r2SCAN meta-GGA gives cubic lutetium gold antimonide Lu3Au3Sb4 [I-43d, No. 220] (temperature: 300) a phonon thermal conductivity along the c axis at room temperature from r2SCAN Boltzmann transport calculations of 0.99 W/m·K.
r²SCAN+rVV10 predicts that orthorhombic magnesium cadmium antimonide MgCdSb4 [F222, No. 22] (temperature: 300) has a phonon thermal conductivity along the c axis at room temperature from r2SCAN Boltzmann transport calculations of 2.93 W/m·K.
r²SCAN+rVV10 predicts that rhombohedral NaBiTeSe [R3m, No. 160] (temperature: 300) has a phonon thermal conductivity along the c axis at room temperature from r2SCAN Boltzmann transport calculations of 0.82 W/m·K.
r2SCAN meta-GGA gives cubic dimagnesium iron hexahydride [Fm-3m, No. 225] (temperature: 300) a phonon thermal conductivity along the c axis at room temperature from r2SCAN Boltzmann transport calculations of 7.46 W/m·K.